[PBEsol] MoWGe₂Si₂ (Amm2, no. 38), neutral antisite Ge on the Si sublattice (next to 3 Ge, 3 Mo, 2 Si and 2 W), 36-atom cell: density of states within about 0.4 eV of the Fermi level = 0.193 states/eV per atom
[r2SCAN] In₉Ag₃Ni₂Pd (P3m1, no. 156), neutral vacant Ni site (next to 3 Ag and 8 In), 45-atom cell: density of states within about 0.4 eV of the Fermi level = 0.301 states/eV per atom